DFT results

Calculations on Au on Si's site next to interstitial Mn in diamond cubic Si (Fd-3m) (charge +1, spin 3/2, about C3v symmetry, nucleus: Si with 4 Si at 2.34 to 2.42 Å and 1 Mn at 2.51 Å, 2.51 Å from the atom with the most spin, mean of 3 alike) with DD-PBE0 on HSE06 geometries (remark: may be spin-contaminated; sensitive to the k-mesh; the isotropic part lacks core polarization) yield a Si-29 contact hyperfine constant of 3.00 MHz and a b(²⁹Si) (A∥ = a + 2b) of 2.05 MHz.
Calculations on Ti on Si's site next to interstitial N in 4H-SiC (P63mc) (4H polytype, charge +2, spin 1/2, on the quasi-cubic site of Si, about Cs symmetry, nucleus: Si with 1 N at 1.83 Å and 3 C at 1.83 to 1.88 Å, 1.83 Å from the atom with the most spin) with HSE06 (remark: the isotropic part lacks core polarization) yield a Si-29 contact hyperfine constant of 12.1 MHz and a b(²⁹Si) (A∥ = a + 2b) of 0.19 MHz.
With DD-PBE0 on HSE06 geometries, we obtain for the point defect Ir(i) in beta-silicon nitride (P63/m) (charge +2, spin 1/2, about Ci symmetry, nucleus: Si with 4 N at 1.71 to 1.78 Å, 2.8 Å from the atom with the most spin, mean of 2 alike) (remark: the isotropic part lacks core polarization) a Si-29 contact hyperfine constant of -0.54 MHz and a b(²⁹Si) (A∥ = a + 2b) of -0.65 MHz.